Simulation summary

| formula | space group | system | functional | remark | result |
|---|---|---|---|---|---|
| monoclinic InGaZnO₄ | P2/m, monoclinic | W_In–Fᵢ center, Ga and Zn arranged in rows, +2 charge state, 6-fold oxygen-coordinated In site, bond lengths 2.17 to 2.23 Å | r²SCAN | such values missed their lab check, which had only other elements | In 3d initial-state CLS (binding-energy scale, perfect-crystal reference) of one atom at a distance of 2.2 Å from the defect centre 1.16 eV; In 3d initial-state CLS (binding-energy scale, perfect-crystal reference) of one atom at a distance of 2.3 Å from the defect centre 1.05 eV; Zn 2p initial-state CLS (binding-energy scale, perfect-crystal reference) of one atom at a distance of 2.5 Å from the defect centre 0.52 eV; In 3d initial-state CLS (binding-energy scale, perfect-crystal reference) of one atom at a distance of 3.7 Å from the defect centre 1.02 eV |
| 4H-SiC | P6₃mc, hexagonal | Cl_C–V_C center, C_k–C_k site pair, M(q = +3) = 0 μ_B, M(q = +2) = 1 μ_B, with the q = +3 state metastable | DD-r2SCAN + one-dimensional multiphonon theory with HSE06 coupling | the repulsion is overstated; such values missed their lab check badly, and real capture can be far faster | hole capture cross section by direct multiphonon emission at 300 K for the defect in charge state +2 9.1e-21 cm² |
| bixbyite-type Y₂O₃(111) prehydroxylated with 3.1 OH/nm² in bridge sites, after uptake of 4.1 HF/nm² | - | reaction HF(g) → HF(surface, split or whole), cell area 1.94 nm² | HSE06//r2SCAN+rVV10 | not checked against measurements | mean reaction energy between zero coverage and this coverage -2.02 eV; mean ΔE_rxn from 3.1 nm⁻² up to this coverage -1.90 eV |
| w-AlN | - | Sn_Al center, lowest-energy configuration for each charge state | r²SCAN | not checked against measurements | transition level (1+/1-) above Ev 3.92 eV; shift per unit pressure of the (+1/-1) defect level measured from the valence band edge, ET − EV 20 meV/GPa; pressure coefficient of EC − ε(+1/-1) 22 meV/GPa |
| reaction MoF₆* + Al* → MoF₅* + AlF* on the Mo(110) surface | - | - | RPBE//rev-vdW-DF2 | this method puts whole depositions too far uphill; an adsorbed state has a lower form, perhaps behind a barrier | ΔE_rxn (species adsorbed separately) -2.57 eV |
| In(O₂CH)₂(g) dissociating to In(O₂CH)(g) and O₂CH(g) | - | - | B2GP-PLYP-D3(BJ)//ωB97X-D3(BJ) | not checked against measurements | 0 K bond dissociation energy 2.25 eV |
| α-cristobalite SiO₂ (101) with silanol number αOH = 4.9 nm⁻² (single silanols) | - | Si atom (in a molecule with no bond to the surface; bonded to H and 3 N) of intact adsorbed SiH(NMe2)3, θ = 0.61 nm⁻² | r2SCAN+rVV10 | - | bonded Si–H distance 1.48 Å; smallest bond length d(Si–N) 1.71 Å; longest Si–N bond length 1.77 Å; z − z(top heavy atom of the adsorbate-free surface) 1.7 Å |
| amorphous Al2O3 with 7.2 OH per nm² | - | reaction O-H* + MoF6 → O-MoF5* + HF at a full inhibitor layer of (dimethylamino)trimethylsilane (bound by SiMe3(NMe2) + H* → SiC3H9* + C2H7N; 2.7 per nm²), less one molecule per cell,, 1.11 nm² cell | HSE06-D3(BJ)//r2SCAN+rVV10 | not checked against measurements; one patch of a glass that a learned potential made; the slab has a lower form | transition-state energy relative to the separated reactants -0.21 eV; Ea from the adsorbed state 0.71 eV; ΔE‡ shift of the TS level by the inhibitor (inhibited − uninhibited, best site on each) 1.06 eV; energy change of reaction from isolated reactants to adsorbed products -1.69 eV; overall reaction energy, separated reactants to separated products -1.36 eV |
| hole-induced peroxide defect (self-trapped holes, net charge +2) in amorphous In-Ga-Zn oxide of atomic ratio In:Ga:Zn = 2:1:2 | - | on atoms within a few Å of an O site at the top of the valence band, originally bonded to Ga at 1.90 Å, Zn at 1.94 Å, Zn at 2.04 Å, In at 2.11 Å, Fermi level at the conduction band minimum, against the perfect film | HISS | a learned potential made the glass; not checked against measurements, and a related check on crystals missed; one site in one model; includes a lasting rearrangement of the glass | ΔEf (charge +2) 4.23 eV |
| bare C54-TiSi2(001) | - | As atom (in AsH2; bonded to 2 H, and to Si and Ti of the surface) of reacted AsH3 (split into AsH2 (on Si and Ti) and H (on Si and Ti)), coverage 0.64 per nm² | RPBE ΔSCF on r2SCAN+rVV10 geometries | its lab check passed, but had no case like this; the thin slab distorts; the surface is metastable, as it has a lower form; its calibration, in a metal, may not carry over; other products may be lower | As 3d5/2 binding energy (referenced to the Fermi level, calibrated to one measured line) 41.82 eV |
| clean Ru(0001) | - | reaction Hf(NMe2)4 → Hf(NMe2)3* + NMe2* (Hf(NMe2)4 = tetrakis(dimethylamido)hafnium) at a full inhibitor layer of 3-hexyne (bound by hexyne → C6H9* + ½ H2; 3.2 per nm²), less one molecule per cell,, 10 Pa gas pressure, 1.57 nm² cell | transition-state theory on r2SCAN+rVV10 | not checked against measurements; from a constrained structure, not a true saddle; with estimated vibrations | log10(A / s⁻¹) for the reaction from the adsorbed state at 250 °C 8.6; log10 of the first-order rate constant for reaction of the adsorbed species, in s⁻¹, at 250 °C -9.0 |
| clean (110)-oriented NiAl surface | - | O atom (bonded to C and Si, and to Al of the surface) of intact adsorbed SiMe3(OMe), θ = 1.08 nm⁻² | r2SCAN on r2SCAN+rVV10 geometries | - | Bader effective charge of oxygen in the ground state -1.46 e |